{"formula": "a-InGaZnO (In:Ga:Zn = 1:3:2)", "case": "In atom (bonded to 5 O; 2.76 Å from the defect) at interstitial H (charge -1; as a hydroxyl; nearest metals Ga at 2.4 Å, In at 2.7 Å, In at 2.8 Å, Ga at 3.1 Å and Zn at 3.4 Å)", "xc": "r²SCAN", "remark": "such values missed their lab check, which had only other elements; a learned potential made the glass; metals trap two of the electrons, and in HSE06 such forms are almost never as stable as charge +1; the sign means little, as η is near 1", "quadrupole coupling C_Q of ¹¹⁵In [MHz]": 137, "field-gradient asymmetry η": 0.95}
{"formula": "CH3I(ads) → CH3(ads) + I(ads) on Al-terminated γ-TiAl(110)", "xc": "rev-vdW-DF2", "remark": "not checked against measurements", "reaction energy (each species adsorbed separately) [eV]": -1.11}
{"formula": "ionizing electron–ZrCl4(CO) collision in the gas phase that yields the ZrCl4 cation, a neutral CO fragment and 2 free electrons", "xc": "PBE0-D3(BJ)//ωB97X-D3(BJ)", "remark": "not checked against measurements", "thermochemical threshold energy at 0 K [eV]": 11.39}
{"formula": "an extra Ni atom in amorphous Si3N4", "case": "charge 0, mean over cells' lowest sites", "xc": "DD-PBE0 on r²SCAN geometries", "remark": "not checked against measurements; a learned potential made the glass; the guest binds to a flaw of the glass in some cells", "solution energy (against a free Ni atom) [eV]": -2.74}
{"formula": "ScF3(100) at its fivefold site", "case": "reaction Sc* + 3 F* + NH3(g) → Sc vacancy + ScF3(NH3)(g) at a top Sc atom (originally bonded to 5 F), 1.62 nm² cell", "xc": "RPBE//r²SCAN+rVV10", "remark": "not checked against measurements; the vacancy's form may be peculiar to r2SCAN+rVV10", "overall reaction energy per atom removed [eV]": 3.42}
{"formula": "the aqueous cleavage of the Si-O bond of Si(OSiH3)2(CH3)-OSiH3 (a cluster model of a low-k organosilicate) by HF with H3PO4", "case": "3 further explicit waters, etchant at 1 mol/L, its parts already together, associative path", "xc": "PBE0-D3(BJ)/SMD//B3LYP-D4", "remark": "this method missed its lab check", "Gibbs energy barrier at 25 °C (largest rise from the reactants or any minimum reached first) [kJ/mol]": 81.2, "log10 of the Eyring rate per bond in s⁻¹ (25 °C, 1 mol/L of preassociated etchant)": -1.4}
{"formula": "Sn at the Cu(111)/C-terminated 3C-SiC(-1-1-1) coincidence interface", "case": "1 solute per 0.72 nm², 13:9 surface unit cell match, twist angle 13.9°, SiC strain -1.4% and -1.4%", "xc": "r²SCAN", "remark": "not checked against measurements; an idealized interface, with no sites tried inside the SiC", "free-surface segregation energy from a substitutional site in bulk Cu (negative if bound) (solute on the Cu fracture surface) [eV]": -1.51}
{"formula": "the gas-phase reaction [PbEt2]2 → 2 PbEt2", "xc": "PBE0-D3(BJ)", "remark": "not checked against measurements", "dissociation enthalpy at 298 K [kJ/mol]": 41.4, "reaction entropy at 298 K and 1 bar [J/(mol K)]": 185}
{"formula": "amorphous Ga-Zn mixed oxide with a molar Ga-to-Zn ratio of 1:2", "case": "O atom (bonded to 1 Ga and 3 Zn; 3.19 Å from the defect) at an O vacancy holding one H (charge -1; as H on metal; the missing O was bonded to 2 Ga and 1 Zn; nearest metals Zn at 1.6 Å, Ga at 1.8 Å, Zn at 3.0 Å, Ga at 3.2 Å and Zn at 3.3 Å)", "xc": "r²SCAN", "remark": "such values missed their lab check; a learned potential made the glass; metals trap two of the electrons, and in HSE06 such forms are almost never as stable as charge +1", "quadrupole coupling C_Q of ¹⁷O [MHz]": 3.12, "field-gradient asymmetry η": 0.63}
{"formula": "polar orthorhombic (Pca21) ZrO2 with Ce on 12.5% of the cation sites", "case": "film orientation (111), biaxial strain 0%, alloy model: one Zr28Ce4O64 SQS, domain state: single, tensor axes: 1 = long axis, 3 = P direction from the fluorite reference", "xc": "GGA-PBEsol", "remark": "not checked against measurements", "piezoelectric constant d33,f of a clamped film (along its normal) [pm/V]": -2.28}
{"formula": "Ir(111) (clean surface)", "case": "C atom (bonded to 3 H and C; C-C 1.52 Å; 3.0 Å above the adsorbate-free surface's top heavy atom) of intact adsorbed AlEt3, areal coverage of 0.98 per square nanometer", "xc": "r²SCAN ΔSCF on r²SCAN+rVV10 geometries", "remark": "not checked against measurements; partly dissociated, with a bond stretched by over 18%", "core-level C 1s binding-energy shift (relative to C bonded to 3 H and C in gaseous AlEt3, after adding the adsorbate-free surface's work function) [eV]": -0.75, "initial-state part of the C 1s shift (relative to C bonded to 3 H and C in gaseous AlEt3, after adding the adsorbate-free surface's work function) [eV]": 1.60, "final-state (screening) part of the C 1s shift (relative to C bonded to 3 H and C in gaseous AlEt3, after adding the adsorbate-free surface's work function) [eV]": -2.35}
{"formula": "a-InGaZnO4 at a low density of 5.24 g/cm³", "case": "Zn atom (bonded to 4 O at 1.90 to 2.06 Å), no defects, quench #2", "xc": "r²SCAN", "remark": "such values missed their lab check; a learned potential made the glass", "quadrupole coupling C_Q of ⁶⁷Zn [MHz]": -20.0, "field-gradient asymmetry η": 0.49}
{"formula": "a-HfO2 (6.7 OH/nm²)", "case": "full inhibitor layer of ethanethiol (bound by EtSH + OH* → C2H5S* + H2O), 1.19 nm² surface unit cell, packing density 3.3 molecules/nm²", "xc": "r²SCAN+rVV10", "remark": "one patch of a glass that a learned potential made", "mean length of the S-Hf bonds to the surface [Å]": 2.65, "mean Bader charge of a molecule's largest adsorbed fragment [e]": -0.59, "change in the cell's dipole moment from the uninhibited surface (positive if its positive end points outward) [e Å]": -0.22}
{"formula": "interstitial C at the metastable form of the coincidence interface of C54 TiSi2(001) with N-terminated wurtzite AlN(000-1)", "case": "most stable interstitial site, one solute atom per 0.79 nm², matched at 4:9 surface cells, rotated by 0.1°, AlN strained by 2.5% and 1.9%, with a the shortest axis and c the longest", "xc": "r²SCAN", "remark": "not checked against measurements; an idealized interface, with no sites tried inside the AlN; the clean interface may be only metastable", "segregation energy from an interstitial site in bulk TiSi2 (negative if bound) [eV]": -2.05}
{"formula": "TS2 (aqueous Si–N cleavage by OH⁻, Si(OH)3-NHBH2 cluster model of SiBN)", "case": "3 further explicit waters, etchant at 1 mol/L, associative path; at this point: Si-N breaks and H transfer", "xc": "B3LYP-D4/C-PCM", "Si-N distance (bond to the leaving group) [Å]": 2.580, "magnitude of the imaginary frequency [cm-1]": 167}
{"formula": "bare α-quartz SiO2(0001), closed by siloxane bridges", "case": "band of the umbrella of CH3 bonded to N (4 modes per cell) at the reacting site after the step Hf(NEtMe)4 → Hf(NEtMe)3* + NEtMe*, supercell cross-section 1.4 nm²", "xc": "r²SCAN+rVV10", "remark": "such values missed their lab check in r2SCAN+rVV10; the product may have lower forms", "harmonic wavenumber of the band's lowest mode [cm-1]": 1433, "harmonic wavenumber of the band's highest mode [cm-1]": 1456}
{"formula": "F occupying the oxygen site in amorphous 2:1:3 In-Ga-Zn oxide", "case": "at the oxygen site bound to zinc at 1.88 and 1.92 Å and to indium at 2.04 Å before defect formation", "xc": "DD-PBE0", "remark": "a learned potential made the glass; not checked against measurements; one site in one model", "transition level below conduction band (+1/-1) [eV]": -0.40}
{"formula": "orthorhombic antipolar HfO2 (space group No. 61, Pbca) containing titanium on 18.8% of its cation sites", "case": "unstressed, disorder represented by a single Hf26Ti6O64 quasirandom cell", "xc": "r²SCAN+rVV10", "remark": "not checked against measurements", "energy relative to the polar Pca21 phase [meV per formula unit]": -11.4}
{"formula": "cubic Ca1 Tl3", "sg": "#221", "case": "r²SCAN geometry", "xc": "r²SCAN + Boltzmann transport with a constant mean free path", "remark": "this method missed its lab check; the bands' parts of the mean Hall coefficient nearly cancel, so unequal scattering could change even its sign", "ordinary weak-field Hall coefficient at 295 K (negative if electron-like) [×10⁻¹⁰ m³/C]": -1.35}
{"formula": "CuAu-I ordered In0.5Ga0.5As", "case": "migration of the Si interstitial, an ordered alloy, path: the lowest for long-range travel within one plane, charge +2", "xc": "r²SCAN", "remark": "a rival form or path lies close; not checked against measurements", "migration barrier at a hydrostatic volume change of -1.5% [eV]": 0.799, "migration barrier at a hydrostatic volume change of +1.5% [eV]": 0.731, "migration barrier at -2% biaxial strain in the (001) plane [eV]": 0.955, "migration barrier at +2% biaxial strain in the (001) plane [eV]": 0.590, "migration barrier at -1% strain under uniaxial stress along [100] of the tetragonal cell in the most favourable orientation [eV]": 0.753, "migration barrier at +1% strain under uniaxial stress along [100] of the tetragonal cell in the most favourable orientation [eV]": 0.663}
{"formula": "CrB-type vanadium monoboride", "sg": "#63", "case": "monocrystalline with (110) top facet, current flow in the plane of that facet and normal to [001], zero surface specularity", "xc": "r²SCAN + a Boltzmann size-effect model", "remark": "not checked against measurements; its bulk resistivity comes from a calculation that missed its lab check", "thin-film resistivity at 295 K (5 nm thick) [μΩ cm]": 19.9, "thin-film resistivity at 295 K (10 nm thick) [μΩ cm]": 14.7, "thin-film resistivity at 295 K (20 nm thick) [μΩ cm]": 11.9}
{"formula": "alpha-aluminum oxide", "case": "Mg_i center, q = +2, without phonon-carrier scattering, orientational average", "xc": "PBEsol (partly with r²SCAN force constants) + T-matrix and Boltzmann transport", "remark": "the same calculation in r2SCAN missed its lab check on dopants that give free carriers; the defect's scattering is probably a little low", "threshold defect concentration (lowering the lattice thermal conductivity at 300 K by 10%) [cm⁻³]": 4.6e+19, "threshold defect concentration (lowering the lattice thermal conductivity at 300 K by 50%) [cm⁻³]": 8.9e+20}
{"formula": "bare Mo(110) slab", "case": "reaction Ru(tmm)(CO)3 → C7H5O3Ru* + H* (by C-H scission; Ru(tmm)(CO)3 = tricarbonyl(trimethylenemethane)ruthenium), A = 1.12 nm², P = 10 Pa", "xc": "transition-state theory on r²SCAN+rVV10", "remark": "this method missed its lab check on sticking probabilities; the adsorbed molecule has a nearly broken bond; with estimated vibrations", "Arrhenius activation energy of the reaction from the adsorbed state (250 °C) [eV]": 0.44, "log10 of the prefactor of the reaction from the adsorbed state in s⁻¹ (250 °C)": 13.3, "log10 of the rate constant of the reaction from the adsorbed state in s⁻¹ (250 °C)": 9.1}
{"formula": "tetragonal zirconium dioxide", "case": "Pd_Zr center, best-case growth conditions for incorporation, μ_Pd = -0.08 eV and μ_Zr = -8.96 eV with the elemental standard states as zero", "xc": "r²SCAN with HSE06 band edges", "remark": "not checked against measurements", "formation energy with Fermi level at valence band top (charge -1) [eV]": 5.07, "formation energy with Fermi level at valence band top (charge -2) [eV]": 7.82, "formation energy with Fermi level at valence band top (charge -3) [eV]": 11.72, "formation energy with Fermi level at valence band top (charge -4) [eV]": 15.97, "formation energy with Fermi level in mid gap [eV]": 2.11}
{"formula": "dissociation of aqueous [NbOF3(H2O)2] into H⁺ and [NbOF3(OH)(H2O)]⁻", "xc": "r²SCAN-D4/SMD//B3LYP-D4 with no outer waters and a literature proton hydration energy", "remark": "the same calculation in ωB97M-V/SMD missed its lab check; the method's mean absolute error on like measurements is 4.0 log units", "pKa at 25 °C": 0.3}
{"formula": "amorphous silicon oxycarbide with 9% C and no H (modelled as Si42C10O64)", "case": "reaction Si-O + HF → Si-F + H-O of one molecule with one Si-O bond, at the bond with the lowest transition state found", "xc": "r²SCAN+rVV10", "remark": "barely checked against measurements; the glass is a bond-switching model; probably about 0.2 eV too low, to judge by coupled cluster on molecules", "activation barrier (from the molecule's lowest state beside the bond) [eV]": 0.38}
{"formula": "gas-phase reaction PI2 → PI + I", "xc": "a collision-limit estimate on CCSD(T)//PBE0-D3(BJ)", "remark": "not checked against measurements", "log10 of an upper bound on the high-pressure rate constant in s⁻¹ (200 °C)": -5.4, "log10 of an upper bound on the high-pressure rate constant in s⁻¹ (300 °C)": -1.7, "log10 of an upper bound on the high-pressure rate constant in s⁻¹ (400 °C)": 0.8}
{"formula": "pair of neutral V and Ba atoms in vacuum", "case": "lowest-energy state found, classical scattering from the repulsive branch, Ba incident on V at rest, as a function of laboratory energy", "xc": "scalar-relativistic r²SCAN", "remark": "not checked against measurements", "nuclear stopping cross section (at 370 eV) [eV Å²]": 667, "nuclear stopping cross section (at 1109 eV) [eV Å²]": 1240, "nuclear stopping cross section (at 3696 eV) [eV Å²]": 2170, "nuclear stopping cross section (at 11087 eV) [eV Å²]": 3390}
{"formula": "AlMe3 adsorbed on hydroxylated tetragonal SrTiO3(001), SrO-ended, with 3.3 OH that bridge two Sr and 3.3 lattice OH per nm²", "case": "coverage 0.83 per nm², intact", "xc": "HSE06-D3//r²SCAN+rVV10", "remark": "not checked against measurements; the real surface's reconstruction is left out; the surface is metastable, as it has a lower form; a bond of the surface opens", "adsorption energy (against half a free Al2Me6 molecule) [eV]": -2.21}
{"formula": "AlN(0001) with a mixed 3:1 NH2:NH3 termination, one group on every top Al atom", "case": "butylphosphonic acid adsorbed, A = 1.00 nm², P = 10 Pa", "xc": "transition-state theory on r²SCAN+rVV10", "remark": "not checked against measurements; the polar slab has an unscreened field", "log10 of the equilibrium fractional coverage by the intact molecule, ignoring reactions (250 °C)": -6.0}
{"formula": "a-InGaZnO (In:Ga:Zn = 2:2:1)", "case": "In atom (bonded to 5 O; 2.78 Å from the defect) at interstitial H (charge -1; as a hydroxyl; nearest metals Zn at 2.6 Å, In at 2.7 Å, In at 2.8 Å, In at 3.0 Å and Ga at 3.2 Å)", "xc": "LAK on r²SCAN geometries", "remark": "such values missed their lab check, which had only other elements; a learned potential made the glass; metals trap two of the electrons, and in HSE06 such forms are almost never as stable as charge +1; includes a lasting rearrangement of the glass", "quadrupole coupling C_Q of ¹¹⁵In [MHz]": 158}
{"formula": "the gas-phase reaction ZrCp(NMe2)3 → Zr(NMe2)3 + Cp", "xc": "ωB97M(2)//PBE0-D3(BJ)", "remark": "not checked against measurements", "bond dissociation enthalpy at 298 K [kJ/mol]": 418.3}